Calculated properties

At the GGA-PBEsol level, ZrTaRu2 (space group P4/mmm, No. 123) (uniaxial ε_[100] = +2.4%, ε⊥ = 0) shows a DOS within ~0.2 eV of EF of 0.923 states/eV per atom, a Fermi velocity averaged over the Fermi surface of 3.096 10⁵ m/s, a strain energy per atom of 10.06 meV atom⁻¹ and a uniaxial tensile stress (negative in compression) of 7.858 GPa.